tetragonal Ba2CuGe2O7 (space group P-421m, no. 113) | r²SCAN and HSE06 | largest ω_LO among the polar modes 832 cm⁻¹
monoclinic lithium hydrogen tartrate (space group P21, no. 4) | r²SCAN and r²SCAN+rVV10 | largest ω_LO among the polar modes 3463 cm⁻¹
trigonal hafnium molybdate (space group P-3m1, no. 164) | r²SCAN and r²SCAN+rVV10 | largest ω_LO among the polar modes 1018 cm⁻¹
tetragonal HfZr3O8 (space group I-42m, no. 121) | DFT (r2SCAN) | largest ω_LO among the polar modes 740 cm⁻¹